Simulation summary

- CsCl-type CoGa, +1% uniaxial strain along [001]: PET-OMAD-S (machine-learned potential) lowest optical-branch frequency at the BZ center (negative for an imaginary mode) 235.8 1/cm
- TaWGeSi3 in #99: HSEsol atomic volume 14 Å3/atom